Crystal  Symmetry  System  Theory  Result
gallium monophosphide  -  two-dimensional (2D) nanosheet  LDA  electron affinity 4.3 eV
ordered W₀.₅Mo₀.₅Te₂  P6̄m2  +3% biaxial strain in the (0001) plane  HSE06@PBE  calculated band gap 0.9 eV
HfRuTi₂O₈  C2/m  on the lattice of HfZrTi2O8  PBEsol  mean distance to the nearest neighbour 1.999 Å; mean distance from the Ru site to its 6 nearest neighbours 2.010 Å
ordered Ba₀.₅Sr₀.₅TiS₃  P4/mmm  -  PBE  formation energy -1.6 eV/atom